Crystal & Case & Theory & Remark & Electric quadrupole interaction constant C_Q(⁶⁷Zn) [MHz] \\
\hline
InGaZnO4 with an amorphous structure & Zn atom (bonded to 4 O at 1.90 to 2.05 Å), pristine structure from quench run 3 & r²SCAN with semicore states & such values missed their lab check; a learned potential made the glass & 21.7 \\